compound  case  method  remark  adsorption energy (negative if bound) [eV]
Co(acac)3 adsorbed on α-cristobalite SiO2(101) with 4.9 single silanols per nm²  non-dissociative adsorption, θ = 0.61 nm⁻²  rev-vdW-DF2//r2SCAN+rVV10  the same calculation in r2SCAN+rVV10 missed its lab check  -1.22